{"formula": "(110) AuAgIn surface", "sg": "No. 107", "case": "4.5 Å thick layer", "xc": "HSE06", "remark": "doubtful: it includes the strain energy of another functional's geometry", "specific surface energy [J m-2]": 0.6}
{"formula": "Cs2NaWF6", "sg": "No. 225", "case": "Ba substituting for Cs (Ba(Cs)), 1 out of 6", "xc": "SOGGA", "remark": "doubtful: it includes the strain energy of another functional's geometry", "substitution energy [eV]": -0.4}
{"formula": "CsRu2As2", "sg": "I4/mmm", "case": "neutral O interstitial, 25-atom cell", "xc": "N12", "electronic density of states near the Fermi level (within about 0.4 eV) [states/eV per atom]": 0.688}
{"formula": "K2TiWN4", "sg": "No. 82", "case": "neutral Ti on the W site (Ti(W)), simulation box of 40 atoms", "xc": "GGA-PBEsol", "remark": "doubtful: the moment doesn't fit the electron count, so bands are partly filled on this k-mesh", "calculated largest gap near E_F [eV]": 1.981, "calculated energy of the lowest unoccupied state relative to the highest occupied state [eV]": 0.000}
{"formula": "Sc10Ge3Te3", "sg": "P-62m", "case": "neutral Sc vacancy (next to 2 Ge, 10 Sc and 3 Te), 32-atom cell", "xc": "HSE06", "electronic density of states near the Fermi level (within about 0.4 eV) [states/eV per atom]": 0.650}
{"formula": "TaFeB4", "sg": "P6/mmm", "case": "(11-20) surface, 7.7 Å film", "xc": "r²SCAN", "magnetic moment [Bohr magnetons per atom]": 0.3}
{"formula": "Ga5N2PAs2", "sg": "No. 8", "xc": "GGA-PBEsol", "calculated energy of the lowest unoccupied state relative to the highest occupied state [eV]": 0.000}
{"formula": "Al7P5As2", "sg": "No. 8", "case": "neutral P on the Al site (P(Al)) (site 2 of 7), simulation box of 42 atoms", "xc": "TM", "total magnetic moment per cell [μB]": 0.000, "largest atomic spin magnetic moment [μB]": 0.000}
{"formula": "Ca4Al3GaAs4O4", "sg": "Cm", "xc": "r²SCAN", "E_form [eV/atom]": -2.0}
{"formula": "HfZn3Ga3", "sg": "No. 166", "case": "Sn substituting for Ga (Sn(Ga)), 1 out of 12", "xc": "HSE06", "substitution energy [eV]": 0.3}
{"formula": "Cr2Co", "sg": "I4/mmm", "case": "(001) surface, 11.1 Å film", "xc": "optB88-vdW", "E_vac − E_F [eV]": 5.0}
{"formula": "Ag2In", "sg": "No. 62", "case": "neutral interstitial C (C(i)), simulation box of 24 atoms", "xc": "BEEF-vdW", "electronic density of states near the Fermi level (within about 0.4 eV) [states/eV per atom]": 0.283}
{"formula": "VCo3Si5", "sg": "No. 119", "case": "Pd substituting for Co (Pd(Co)) (next to 8 Si), 1 out of 12", "xc": "HSE06", "substitution energy [eV]": -0.5}
{"formula": "ordered HfIn0.5Al0.5", "sg": "No. 123", "xc": "r²SCAN", "electronic density of states near the Fermi level (within about 0.4 eV) [states/eV per atom]": 0.600, "shear modulus (VRH average) [GPa]": 58.68, "polycrystalline Young's modulus (Hill) [GPa]": 149.8, "elastic constant C11 [GPa]": 199.4, "elastic constant C12 [GPa]": 71.75, "elastic constant C13 [GPa]": 71.28}
{"formula": "TaVCuPtPd12", "sg": "No. 71", "xc": "GGA-PBEsol", "electronic density of states near the Fermi level (within about 0.4 eV) [states/eV per atom]": 0.896, "shear modulus (VRH average) [GPa]": 78.50, "polycrystalline Young's modulus (Hill) [GPa]": 210.1, "frequency of the highest optical mode at Γ in the computed cell [cm⁻¹]": 226.1, "enthalpy of mixing ΔH_mix from the I4/mmm end members V2CuPtPd12 and Ta2CuPtPd12 [meV/atom]": 2.059, "VRH Poisson's ratio": 0.338}
{"formula": "Cd2OS", "sg": "No. 62", "case": "Zn substituting for Cd (Zn(Cd)) (4-fold site), 1 out of 16", "xc": "MACE-MPA-0 (machine-learned potential)", "substitution energy [eV]": -0.6}